PBEsol+DMFT predicts that Mo₈TaTi₃ [Immm] has a maximum long-time d-shell magnetic moment in the paramagnetic phase of 0.093 Bohr magnetons, a largest instantaneous d-shell magnetic moment of 1.754 Bohr magnetons and a m*/m_band of 1.103. PBEsol+DMFT gives neutral Mn_Li (site 2 of 2) in AgCl₆Li₂Mn [P1] (30-atom cell) a maximum long-time d-shell magnetic moment in the paramagnetic phase of 4.860 Bohr magnetons and a largest instantaneous d-shell magnetic moment of 4.873 Bohr magnetons. PBEsol+DMFT gives CoNi₂Pt [I4/mmm] a maximum long-time d-shell magnetic moment in the paramagnetic phase of 1.291 Bohr magnetons, a largest instantaneous d-shell magnetic moment of 1.775 Bohr magnetons and a m*/m_band of 2.500. PBEsol+DMFT gives neutral Hᵢ in B₆Co₁₂La [R-3m] (38-atom cell) a maximum long-time d-shell magnetic moment in the paramagnetic phase of 0.399 Bohr magnetons and a largest instantaneous d-shell magnetic moment of 1.489 Bohr magnetons.